r2SCAN shifted to the HSE06 gap gives lithium cadmium borate (LiCdBO$_{3}$) [P$\bar{1}$, no. 2] a n(0) of 1.73, an ion-clamped dielectric constant of 2.99, a refractive index n (λ = 589 nm) of 1.75, a static electronic birefringence of 0.075, an optical anisotropy Δn (589 nm) of 0.081 and an Abbe number (ν$_{d}$) of 46.